Relaxed structures from a DFT study of interstitial O near the interface of Al2SiO5 on GaN(0001)

They can include metastable forms and reference structures, such as a clean host or a free molecule. Learned potentials proposed many of the starting structures, and made any amorphous part.

A periodic cell (Al30Ga75H4N75O77Si15, charge -2), relaxed in r2SCAN:
276
Lattice="11.4785 0 0 -0.4415 11.47 0 0.5053 -0.5656 23.5528" pbc="T T T"
N 3.584 0.918 0.048
N 11.177 4.759 0.022
N 4.979 6.283 0.019
N 4.077 9.309 0.013
N 0.457 1.683 0.097
N 8.075 5.533 0.103
N 10.259 7.811 0.108
N 7.194 8.619 0.102
N 0.985 10.152 0.099
N 9.374 10.857 0.112
N 2.695 3.935 0.16
Ga 8.459 0.681 0.521
Ga 5.373 1.502 0.485
Ga 0.62 8.275 0.54
Ga 7.565 3.728 0.565
Ga 4.5 4.518 0.608
Ga 9.863 6.035 0.64
Ga 6.716 6.82 0.642
Ga 5.824 9.848 0.595
Ga 2.756 10.562 0.632
Ga 2.235 2.161 0.712
Ga 10.681 3.005 0.682
O 1.994 6.914 0.678
Ga 3.748 7.541 0.716
Ga 8.949 9.045 0.711
Ga -0.329 11.367 0.716
Ga 1.4 5.165 0.807
N 8.464 0.674 2.511
N 5.393 1.445 2.489
N 7.594 3.731 2.544
N 10.68 2.965 2.636
N 4.511 4.493 2.595
N 9.827 6.02 2.622
N 6.738 6.795 2.616
N 0.556 8.327 2.618
N 5.845 9.888 2.569
N 2.76 10.61 2.608
N 2.295 2.168 2.652
N 1.408 5.205 2.744
N 3.701 7.576 2.688
N 8.941 9.089 2.662
N -0.351 11.378 2.664
Ga 6.713 0.189 3.187
Ga 3.645 0.91 3.218
Ga 8.904 2.45 3.188
Ga 5.833 3.219 3.181
Ga 8.056 5.517 3.206
Ga 4.982 6.268 3.241
Ga 1.888 7.05 3.175
Ga 10.29 7.815 3.229
Ga 7.162 8.59 3.213
Ga 4.092 9.361 3.246
Ga 0.989 10.089 3.235
Ga 9.353 10.88 3.229
Ga 0.525 1.683 3.27
Ga 2.765 3.955 3.261
Ga 11.114 4.741 3.286
N 6.722 0.179 5.16
N 3.637 0.925 5.189
N 0.539 1.688 5.23
N 8.923 2.453 5.159
N 5.84 3.218 5.152
N 2.76 3.967 5.218
N 11.131 4.744 5.23
N 8.048 5.514 5.176
N 4.963 6.27 5.196
N 1.876 7.052 5.188
N 10.266 7.821 5.205
N 7.156 8.588 5.184
N 4.079 9.358 5.207
N 0.99 10.118 5.211
N 9.364 10.884 5.193
Ga 11.573 -0.102 5.84
Ga 8.485 0.68 5.809
Ga 5.395 1.446 5.8
Ga 2.312 2.193 5.84
Ga 10.684 2.961 5.818
Ga 7.603 3.728 5.785
Ga 4.523 4.494 5.809
Ga 1.437 5.269 5.795
Ga 9.815 6.037 5.8
Ga 6.72 6.797 5.795
Ga 3.64 7.558 5.798
Ga 0.564 8.329 5.818
Ga 8.929 9.092 5.802
Ga 5.839 9.864 5.815
Ga 2.749 10.615 5.841
N 7.605 3.727 7.747
N 9.829 6.036 7.749
N 6.712 6.797 7.75
N 11.564 -0.101 7.818
N 8.498 0.683 7.768
N 5.386 1.456 7.754
N 2.304 2.194 7.814
N 10.695 2.966 7.773
N 4.511 4.504 7.762
N 1.438 5.269 7.758
N 3.651 7.559 7.758
N 0.57 8.355 7.793
N 8.931 9.094 7.767
N 5.834 9.868 7.774
N 2.748 10.614 7.813
Ga 8.053 5.529 8.327
Ga 6.721 0.193 8.369
Ga 3.644 0.918 8.429
Ga 0.522 1.686 8.416
Ga 8.935 2.465 8.398
Ga 5.828 3.24 8.382
Ga 2.753 4.001 8.399
Ga 11.155 4.756 8.363
Ga 4.949 6.281 8.411
Ga 1.892 7.054 8.385
Ga 10.275 7.825 8.367
Ga 7.161 8.579 8.381
Ga 4.073 9.323 8.432
Ga 9.349 10.863 8.445
Ga 0.989 10.134 8.48
N 6.716 0.227 10.295
N 5.82 3.26 10.327
N 11.168 4.753 10.32
N 8.072 5.546 10.255
N 1.9 7.054 10.32
N 10.301 7.815 10.307
N 7.146 8.569 10.322
N 3.642 0.918 10.399
N 0.503 1.687 10.384
N 8.947 2.484 10.363
N 2.744 4.005 10.37
N 4.943 6.261 10.373
N 4.074 9.3 10.388
N 9.307 10.856 10.432
N 0.979 10.175 10.503
Ga 2.29 2.207 10.894
Ga 7.6 3.793 10.869
Ga 9.832 6.042 10.857
Ga 6.719 6.781 10.905
Ga 0.579 8.321 10.929
Ga 5.845 9.881 10.915
Ga 8.441 0.709 11.005
Ga 5.406 1.464 10.956
Ga 10.699 3.005 10.987
Ga 4.505 4.507 11.041
Ga 1.436 5.303 10.954
Ga 8.91 9.016 11.031
Ga 11.483 -0.068 11.078
Ga 3.639 7.527 11.11
Ga 2.819 10.592 11.121
H 9.022 8.651 12.507
O 6.054 10.337 12.621
O 7.569 3.846 12.715
O 9.792 5.68 12.704
O 6.856 6.437 12.696
O 0.934 8.171 12.729
O 5.461 1.816 12.812
O 2.237 2.113 12.756
O 11.075 0.386 12.929
O 8.352 1.104 12.873
O 11.101 3.163 12.89
O 4.189 4.164 12.905
O 1.196 5.455 12.851
O 3.568 7.106 12.888
O 3.373 10.479 12.87
Al 7.109 2.28 13.434
Al 0.62 1.786 13.517
Al 11.149 4.842 13.475
Al 8.194 5.448 13.516
Al 3.873 2.251 13.611
Al 2.164 6.654 13.786
Al 9.505 0.218 13.957
O 8.159 10.114 14.038
Si 6.474 10.093 14.12
Si 0.56 8.835 14.154
Al 6.378 7.067 14.311
O 1.361 10.217 14.346
Si 4.307 4.769 14.433
Si 2.897 10.811 14.361
O 10.508 8.923 14.476
O 3.45 0.91 14.645
O 8.152 7.073 14.632
O 5.952 8.669 14.656
O 5.586 5.608 14.835
O 8.719 4.508 14.9
Al 8.86 8.667 14.893
O 2.965 5.507 15.046
O 1.163 7.559 15.047
O 7.067 2.445 15.096
O 4.102 3.266 15.134
O 6.493 -0.258 15.171
O 0.777 1.708 15.184
O 11.183 5.254 15.232
O 9.696 0.783 15.545
O 3.573 10.283 15.811
Si 9.765 4.756 16.028
Al 0.094 6.749 16.402
O 8.647 9.304 16.445
Al 1.027 0.786 16.562
Si 6.632 2.445 16.595
Al 5.654 -0.345 16.678
Al 3.58 2.399 16.747
O 0.781 10.538 16.748
O 5.26 1.527 16.826
O 10.131 3.351 16.788
O 1.795 3.493 16.888
Al 2.807 5.023 16.918
O 9.733 6.104 16.965
Al 9.472 1.424 17.11
O 2.657 0.965 17.294
O 6.562 3.89 17.253
O 1.523 6.2 17.261
O 11.167 8.146 17.363
Al 2.674 10.654 17.353
O 7.701 1.566 17.52
O 4.004 6.578 17.483
Al 0.258 3.211 17.645
O 6.787 6.736 17.739
O 3.978 3.863 17.771
O 6.548 10.148 17.799
O 11.329 1.376 17.867
Si 0.423 9.424 17.891
Si 8.166 9.719 17.879
O 2.064 9.054 18.084
Al 2.546 7.353 18.204
O 4.216 10.823 18.196
O 9.365 -0.268 18.309
Al 8.487 6.708 18.298
Si 5.356 6.877 18.445
Al 5.518 4.081 18.634
O 8.474 8.438 18.827
O 11.342 4.056 19.082
O 4.939 8.287 19.119
O 11.345 10.259 19.103
O 9.198 2.518 19.247
Al 5.398 10.02 19.217
Al 10.779 0.14 19.299
O 8.847 5.249 19.271
Al 7.566 1.759 19.409
O 5.318 5.615 19.538
O 6.198 2.83 19.667
Si 9.818 4.044 19.654
O 2.255 6.68 19.693
O 7.087 0.139 20.023
O 10.702 0.888 20.934
O 11.261 5.86 21.127
O 5.367 9.997 21.061
O 2.959 9.231 21.187
O 7.723 2.098 21.324
O 10.132 3.644 21.261
Si 2.375 6.514 21.253
O 1.732 -0.442 21.408
O 1.434 2.612 21.352
O 4.589 2.919 21.413
O 9.356 7.332 21.436
O 6.292 7.551 21.374
O 11.261 9.002 21.43
O 8.03 9.858 21.357
Si 6.257 3.041 21.502
O 6.718 4.581 21.497
Al 5.619 5.933 21.535
Si 6.75 10.792 21.479
Al 9.466 2.058 21.64
Al 0.388 4.307 21.63
O 2.196 4.893 21.559
O 3.973 6.737 21.619
Al 4.512 8.506 21.63
Al 7.915 8.14 21.739
Al 0.901 0.972 21.772
Si 10.989 7.35 21.801
Si 1.423 9.365 21.8
Al 2.995 3.345 21.861
N 1.378 7.497 22.141
H 3.97 0.292 22.585
H 8.563 5.022 22.634
H 9.974 10.158 22.648
N 7.161 -0.338 23.261
N 6.309 2.706 23.409
N 9.455 1.904 23.507

A periodic cell (Al30Ga75H4N75O77Si15, charge -1, net moment 1 μB), relaxed in r2SCAN:
276
Lattice="11.4785 0 0 -0.4415 11.47 0 0.5053 -0.5656 23.5528" pbc="T T T"
N 3.588 0.916 0.046
N 11.189 4.768 0.021
N 4.968 6.288 0.008
N 4.08 9.306 -0.001
N 0.464 1.685 0.093
N 8.072 5.539 0.104
N 10.242 7.814 0.061
N 7.195 8.616 0.096
N 0.981 10.155 0.101
N 9.377 10.864 0.106
N 2.696 3.937 0.156
Ga 8.463 0.707 0.518
Ga 5.379 1.504 0.487
Ga 7.566 3.727 0.566
Ga 4.5 4.521 0.617
Ga 6.703 6.816 0.65
Ga 0.597 8.287 0.59
Ga 5.823 9.856 0.597
Ga 2.767 10.562 0.639
Ga 2.243 2.162 0.718
Ga 10.683 3.007 0.68
Ga 9.859 6.019 0.657
O 1.984 6.918 0.668
Ga 3.746 7.545 0.725
Ga 8.933 9.067 0.731
Ga -0.327 11.38 0.721
Ga 1.409 5.162 0.822
N 8.467 0.681 2.503
N 5.394 1.445 2.486
N 7.596 3.733 2.54
N 10.681 2.969 2.63
N 4.51 4.497 2.595
N 9.826 6.027 2.617
N 6.733 6.798 2.613
N 0.543 8.327 2.612
N 5.845 9.89 2.564
N 2.758 10.608 2.605
N 2.296 2.17 2.65
N 1.41 5.209 2.747
N 3.695 7.579 2.687
N 8.941 9.091 2.658
N -0.352 11.379 2.659
Ga 6.715 0.192 3.188
Ga 3.647 0.911 3.222
Ga 8.905 2.455 3.193
Ga 5.834 3.22 3.183
Ga 8.05 5.517 3.21
Ga 4.977 6.27 3.249
Ga 1.886 7.051 3.193
Ga 7.156 8.591 3.221
Ga 0.987 10.094 3.243
Ga 9.352 10.888 3.235
Ga 0.526 1.687 3.274
Ga 2.767 3.956 3.27
Ga 11.115 4.742 3.292
Ga 10.281 7.815 3.251
Ga 4.093 9.363 3.252
N 5.839 3.219 5.148
N 6.722 0.179 5.155
N 3.636 0.925 5.186
N 0.538 1.689 5.227
N 8.923 2.455 5.156
N 2.759 3.968 5.219
N 11.129 4.746 5.228
N 8.047 5.516 5.173
N 4.961 6.272 5.197
N 1.872 7.055 5.188
N 10.263 7.822 5.209
N 7.155 8.589 5.182
N 4.078 9.359 5.206
N 0.988 10.117 5.208
N 9.362 10.884 5.19
Ga 11.572 -0.101 5.844
Ga 8.484 0.682 5.812
Ga 5.395 1.447 5.801
Ga 2.311 2.193 5.844
Ga 10.684 2.962 5.821
Ga 7.601 3.728 5.787
Ga 4.522 4.494 5.814
Ga 1.436 5.27 5.802
Ga 9.812 6.035 5.808
Ga 6.718 6.798 5.801
Ga 3.639 7.56 5.806
Ga 0.562 8.331 5.83
Ga 8.925 9.095 5.811
Ga 5.837 9.866 5.82
Ga 2.749 10.616 5.845
N 7.603 3.727 7.744
N 11.563 -0.102 7.815
N 8.497 0.682 7.766
N 5.385 1.456 7.751
N 2.304 2.193 7.812
N 10.695 2.966 7.771
N 4.51 4.503 7.762
N 1.437 5.269 7.759
N 9.828 6.035 7.75
N 6.711 6.797 7.75
N 3.648 7.56 7.759
N 0.568 8.354 7.794
N 8.929 9.093 7.769
N 5.832 9.867 7.773
N 2.747 10.613 7.811
Ga 8.051 5.528 8.331
Ga 6.719 0.193 8.369
Ga 3.643 0.917 8.431
Ga 0.522 1.686 8.416
Ga 8.934 2.466 8.397
Ga 5.827 3.239 8.384
Ga 2.751 4 8.402
Ga 11.153 4.755 8.367
Ga 4.947 6.28 8.414
Ga 1.891 7.054 8.392
Ga 10.274 7.823 8.373
Ga 7.159 8.579 8.386
Ga 4.071 9.324 8.437
Ga 9.348 10.863 8.445
Ga 0.989 10.134 8.482
N 6.714 0.224 10.293
N 5.818 3.258 10.327
N 11.166 4.752 10.32
N 8.071 5.544 10.256
N 1.899 7.054 10.324
N 10.302 7.812 10.31
N 7.145 8.568 10.325
N 3.641 0.916 10.397
N 0.503 1.687 10.38
N 8.946 2.484 10.358
N 2.742 4.003 10.371
N 4.941 6.259 10.372
N 4.072 9.3 10.392
N 9.307 10.853 10.428
N 0.979 10.173 10.499
Ga 2.29 2.205 10.894
Ga 7.598 3.791 10.87
Ga 9.83 6.039 10.86
Ga 6.717 6.779 10.905
Ga 0.579 8.321 10.933
Ga 5.843 9.881 10.917
Ga 8.44 0.709 10.992
Ga 5.405 1.461 10.957
Ga 10.698 3.003 10.984
Ga 4.504 4.505 11.041
Ga 1.435 5.301 10.954
Ga 8.91 9.014 11.03
Ga 11.484 -0.07 11.068
Ga 3.639 7.525 11.112
Ga 2.816 10.593 11.122
H 9.029 8.643 12.506
O 6.029 10.339 12.626
O 7.566 3.837 12.716
O 9.788 5.673 12.706
O 6.847 6.425 12.694
O 0.945 8.186 12.734
O 5.46 1.81 12.815
O 2.239 2.1 12.757
O 1.189 5.459 12.85
O 11.081 0.376 12.918
O 8.35 1.094 12.86
O 11.101 3.157 12.887
O 4.185 4.158 12.903
O 3.571 7.099 12.891
O 3.348 10.491 12.878
Al 7.111 2.269 13.431
Al 0.617 1.779 13.513
Al 11.146 4.835 13.472
Al 8.188 5.439 13.515
Al 3.872 2.247 13.608
Al 2.16 6.655 13.782
Al 9.507 0.198 13.922
O 8.151 10.101 14.023
Si 6.466 10.085 14.117
Si 0.559 8.838 14.16
Al 6.37 7.061 14.304
Si 4.304 4.768 14.429
O 1.353 10.221 14.383
Si 2.887 10.818 14.372
O 10.506 8.913 14.483
O 8.145 7.06 14.626
O 3.453 0.917 14.666
O 5.946 8.662 14.655
O 5.579 5.605 14.841
O 8.711 4.497 14.901
Al 8.851 8.655 14.875
O 2.957 5.497 15.042
O 1.161 7.557 15.049
O 7.092 2.422 15.098
O 4.109 3.263 15.133
O 6.498 -0.268 15.177
O 0.774 1.712 15.181
O 11.176 5.246 15.232
O 9.708 0.764 15.506
O 3.569 10.287 15.822
Si 9.758 4.754 16.025
Al 0.083 6.752 16.388
O 8.625 9.278 16.433
Al 1.041 0.811 16.566
Si 6.655 2.448 16.594
Al 5.641 -0.351 16.671
Al 3.607 2.384 16.731
O 5.288 1.522 16.836
O 10.114 3.358 16.816
O 0.762 10.563 16.792
O 1.773 3.489 16.896
Al 2.79 5.005 16.898
O 9.723 6.111 16.953
Al 9.481 1.384 17.061
O 6.566 3.895 17.245
O 1.51 6.188 17.25
O 2.668 0.972 17.302
O 11.169 8.144 17.369
Al 2.665 10.657 17.362
O 7.743 1.602 17.536
O 3.988 6.574 17.486
Al 0.245 3.229 17.661
O 6.775 6.747 17.73
O 3.972 3.855 17.757
O 6.547 10.153 17.805
O 11.321 1.389 17.873
Si 0.406 9.427 17.911
Si 8.164 9.719 17.864
O 2.053 9.062 18.093
Al 2.522 7.354 18.169
O 4.213 10.819 18.202
O 9.378 -0.267 18.266
Al 8.479 6.726 18.264
Si 5.345 6.868 18.436
Al 5.512 4.071 18.618
O 8.473 8.447 18.828
O 11.345 4.088 19.107
O 4.926 8.272 19.128
O 11.3 10.231 19.138
Al 5.391 9.994 19.2
Al 10.775 0.155 19.279
O 8.865 5.288 19.27
Al 7.57 1.777 19.415
O 9.202 2.54 19.35
O 5.317 5.603 19.526
O 6.196 2.833 19.663
Si 9.81 4.07 19.651
O 2.177 6.741 19.679
O 7.175 0.154 20.035
O 10.696 0.913 20.92
O 5.423 9.995 21.036
O 11.464 5.969 21.237
Si 2.406 6.461 21.197
O 3.018 9.327 21.187
O 7.712 2.121 21.349
O 10.145 3.746 21.279
O 1.626 -0.494 21.405
O 1.433 2.599 21.357
O 4.596 2.868 21.418
O 9.237 7.232 21.367
O 6.267 7.551 21.37
O 11.396 8.772 21.385
O 8.073 9.843 21.378
Si 6.257 3.035 21.512
O 6.713 4.578 21.498
O 2.229 4.859 21.505
Al 5.617 5.922 21.524
Si 6.795 10.799 21.471
Al 9.465 2.12 21.595
Al 0.418 4.294 21.642
O 3.985 6.731 21.555
Al 4.542 8.51 21.61
Al 7.858 8.144 21.749
Al 0.874 0.967 21.776
Si 10.773 7.307 21.814
Si 1.496 9.374 21.817
Al 3.01 3.308 21.862
N 1.651 7.561 22.226
H 3.994 0.293 22.581
H 8.546 5.016 22.636
H 9.927 10.202 22.641
N 7.175 -0.336 23.255
N 6.307 2.712 23.42
N 9.467 1.924 23.477

A periodic cell (Al30Ga75H4N75O77Si15), relaxed in r2SCAN:
276
Lattice="11.4785 0 0 -0.4415 11.47 0 0.5053 -0.5656 23.5528" pbc="T T T"
N 3.583 0.922 0.029
N 0.463 1.653 0.048
N 7.212 8.58 0.04
N 0.983 10.123 0.044
Ga 4.479 4.466 0.058
N 8.046 5.517 0.079
N 10.26 7.827 0.055
N 9.368 10.849 0.082
Ga 8.442 0.688 0.526
Ga 5.385 1.502 0.484
Ga 3.624 7.505 0.523
Ga 7.525 3.707 0.563
Ga 1.378 5.28 0.594
Ga 9.848 5.983 0.594
Ga 6.664 6.788 0.614
Ga 0.564 8.314 0.647
Ga 5.831 9.809 0.569
Ga 2.807 10.543 0.597
Ga 2.239 2.195 0.68
Ga 10.691 2.992 0.663
Ga 8.914 9.055 0.721
Ga -0.344 11.369 0.716
O 4.959 4.015 1.766
N 8.469 0.659 2.502
N 5.412 1.395 2.487
N 7.617 3.702 2.537
N 3.595 7.567 2.522
N 5.838 9.848 2.535
N 2.29 2.193 2.61
N 10.7 2.964 2.604
N 1.382 5.289 2.557
N 9.796 6.026 2.561
N 6.694 6.785 2.576
N 0.548 8.319 2.583
N 8.935 9.08 2.639
N 2.744 10.62 2.558
N -0.353 11.366 2.635
N 4.427 4.548 3.018
Ga 6.716 0.143 3.187
Ga 3.647 0.925 3.202
Ga 8.928 2.44 3.188
Ga 5.902 3.131 3.247
Ga 11.109 4.764 3.221
Ga 8.022 5.501 3.189
Ga 1.868 7.047 3.229
Ga 10.261 7.797 3.231
Ga 7.15 8.568 3.21
Ga 4.061 9.342 3.181
Ga 0.994 10.101 3.238
Ga 9.348 10.873 3.235
Ga 0.53 1.68 3.26
Ga 2.634 3.982 3.276
Ga 4.933 6.367 3.254
N 6.72 0.161 5.149
N 8.931 2.448 5.147
N 4.061 9.348 5.149
N 3.628 0.929 5.166
N 0.536 1.682 5.206
N 5.858 3.19 5.199
N 2.698 3.982 5.223
N 11.129 4.755 5.169
N 8.035 5.513 5.151
N 4.937 6.316 5.2
N 1.859 7.055 5.182
N 10.26 7.819 5.181
N 7.154 8.58 5.164
N 0.982 10.113 5.188
N 9.363 10.877 5.18
Ga 11.568 -0.101 5.844
Ga 8.482 0.676 5.809
Ga 5.391 1.424 5.817
Ga 2.302 2.194 5.847
Ga 10.69 2.969 5.803
Ga 7.614 3.724 5.802
Ga 4.507 4.497 5.763
Ga 1.407 5.278 5.833
Ga 9.804 6.032 5.788
Ga 6.708 6.795 5.801
Ga 3.623 7.576 5.831
Ga 0.546 8.336 5.834
Ga 8.919 9.09 5.806
Ga 5.824 9.849 5.802
Ga 2.747 10.616 5.829
N 4.498 4.51 7.729
N 9.826 6.041 7.733
N 6.704 6.799 7.745
N 11.561 -0.097 7.81
N 8.494 0.684 7.759
N 5.376 1.449 7.758
N 2.298 2.197 7.809
N 10.695 2.976 7.754
N 7.607 3.733 7.75
N 1.424 5.284 7.773
N 3.632 7.57 7.77
N 0.559 8.361 7.79
N 8.925 9.095 7.761
N 5.821 9.864 7.757
N 2.739 10.613 7.796
Ga 8.05 5.537 8.33
Ga 6.717 0.19 8.367
Ga 3.633 0.916 8.433
Ga 0.516 1.694 8.418
Ga 8.936 2.468 8.396
Ga 5.817 3.248 8.367
Ga 2.749 4.008 8.399
Ga 11.143 4.761 8.379
Ga 4.937 6.28 8.409
Ga 1.879 7.066 8.416
Ga 10.268 7.828 8.381
Ga 7.152 8.582 8.383
Ga 4.065 9.332 8.447
Ga 9.345 10.867 8.446
Ga 0.983 10.139 8.491
N 6.711 0.231 10.29
N 5.811 3.272 10.313
N 11.163 4.763 10.328
N 8.07 5.56 10.252
N 1.892 7.067 10.345
N 10.301 7.826 10.32
N 7.143 8.578 10.319
N 3.631 0.918 10.398
N 0.495 1.698 10.382
N 8.945 2.493 10.356
N 2.739 4.013 10.369
N 4.936 6.268 10.37
N 4.069 9.31 10.397
N 9.305 10.865 10.427
N 0.973 10.179 10.513
Ga 5.397 1.474 10.939
Ga 2.284 2.215 10.895
Ga 7.594 3.804 10.854
Ga 9.827 6.052 10.866
Ga 6.712 6.79 10.906
Ga 5.843 9.89 10.919
Ga 8.437 0.717 10.998
Ga 10.692 3.015 10.997
Ga 4.5 4.516 11.048
Ga 1.435 5.309 10.969
Ga 0.576 8.331 10.97
Ga 8.903 9.03 11.035
Ga 11.477 -0.055 11.084
Ga 3.64 7.534 11.126
Ga 2.813 10.598 11.137
H 9.015 8.695 12.52
O 6.052 10.344 12.625
O 7.565 3.863 12.7
O 9.792 5.705 12.711
O 6.846 6.45 12.698
O 5.445 1.835 12.792
O 2.232 2.12 12.757
O 0.957 8.194 12.781
O 11.072 0.404 12.938
O 8.345 1.114 12.864
O 11.101 3.186 12.898
O 4.169 4.19 12.916
O 1.199 5.48 12.868
O 3.578 7.111 12.907
O 3.332 10.451 12.896
Al 7.096 2.294 13.4
Al 0.617 1.807 13.524
Al 11.149 4.867 13.482
Al 8.188 5.46 13.511
Al 3.866 2.271 13.609
Al 2.157 6.696 13.801
Al 9.498 0.247 13.96
Si 6.464 10.109 14.128
O 8.153 10.141 14.075
Si 0.558 8.857 14.206
Al 6.363 7.08 14.31
Si 4.284 4.797 14.447
O 1.329 10.257 14.419
Si 2.879 10.825 14.382
O 10.503 8.901 14.517
O 3.462 0.923 14.647
O 8.137 7.076 14.643
O 5.955 8.685 14.672
O 8.75 4.506 14.88
O 5.568 5.628 14.856
Al 8.843 8.673 14.905
O 7.047 2.462 15.06
O 4.08 3.287 15.136
O 2.96 5.553 15.1
O 1.183 7.593 15.112
O 6.458 -0.239 15.167
O 0.795 1.751 15.195
O 11.204 5.306 15.245
O 9.721 0.842 15.539
O 3.544 10.296 15.844
Si 9.78 4.811 16.006
Al 0.107 6.791 16.442
O 8.669 9.293 16.476
Al 1.019 0.795 16.553
Si 6.615 2.44 16.554
Al 5.605 -0.342 16.663
Al 3.561 2.428 16.738
O 5.241 1.544 16.827
O 10.167 3.421 16.802
O 1.818 3.532 16.922
O 9.704 6.155 16.941
O 0.739 10.554 16.851
Al 2.809 5.083 16.96
Al 9.479 1.568 17.062
O 6.606 3.885 17.227
O 2.644 0.982 17.295
O 7.694 1.539 17.449
O 1.468 6.191 17.415
Al 2.644 10.657 17.387
O 11.163 8.145 17.465
Al 0.292 3.254 17.667
O 3.886 6.615 17.684
O 6.716 6.799 17.698
O 4.003 3.895 17.768
O 6.516 10.139 17.776
O 11.331 1.411 17.87
Si 8.138 9.732 17.884
Si 0.388 9.44 17.993
Al 8.435 6.744 18.223
O 2.028 9.082 18.206
O 4.193 10.833 18.221
O 9.303 -0.256 18.354
Al 2.404 7.345 18.446
Si 5.328 6.911 18.488
Al 5.559 4.063 18.592
O 8.417 8.443 18.847
O 9.222 2.518 19.084
O 11.353 4.104 19.131
Al 10.742 0.195 19.244
O 8.842 5.278 19.215
O 4.946 8.307 19.245
Al 5.413 10.069 19.221
O 11.255 10.249 19.213
Al 7.61 1.662 19.311
O 5.411 5.589 19.515
O 6.243 2.765 19.605
Si 9.765 4.028 19.551
O 7.013 0.089 19.994
O 2.009 6.979 20.042
O 10.692 0.903 20.918
O 5.312 10.005 21.093
O 7.839 2.03 21.169
O 1.411 2.541 21.226
O 10.096 3.712 21.184
O 1.775 -0.389 21.306
O 4.655 3.047 21.346
O 2.24 4.75 21.251
O 9.346 7.313 21.289
O 6.331 7.514 21.312
O 8.016 9.859 21.339
Si 6.374 2.986 21.367
O 6.843 4.534 21.418
Al 5.699 5.869 21.413
O 11.647 5.999 21.425
O 4.048 6.649 21.441
O 2.906 8.988 21.379
Al 0.409 4.233 21.485
Si 2.422 6.367 21.464
Al 4.598 8.411 21.532
O 0.203 8.643 21.458
Si 6.719 10.784 21.483
Al 0.855 0.975 21.744
Al 9.505 2.09 21.657
Al 2.991 3.247 21.694
Al 7.901 8.144 21.688
Si 10.829 7.307 21.843
Si 1.505 9.567 21.821
H 4.026 0.324 22.562
H 8.483 4.957 22.61
H 9.872 10.212 22.615
N 6.38 2.601 23.181
N 7.165 -0.361 23.26
N 2.296 6.508 23.339
N 5.464 5.721 23.427
N 9.458 1.903 23.499
N 3.13 3.376 23.548
N 11.653 4.146 23.465
N 4.613 8.716 23.497
